compound; system; theory; remark; Zr 3d5/2 binding energy (referenced to the vacuum level of the adsorbate-free surface, calibrated to one measured line) [eV]
(-111)-oriented monoclinic ZrO2 after surface hydroxylation (4.5 × 10¹⁴ OH/cm² in bridging sites); "surface Zr atom (bonded to 6 O, and to O of the adsorbate; 1.3 Å below the adsorbate-free surface's top heavy atom) beside intact adsorbed SiMe3(OEt), adsorbed at a surface density of 0.75 × 10¹⁴ per cm²"; PBEsol ΔSCF on r2SCAN+rVV10 geometries; "its lab check passed, but had no case like this; its calibration, in a metal, may not carry over; a bond of the surface opens; less sure for a transition metal in a compound"; 186.17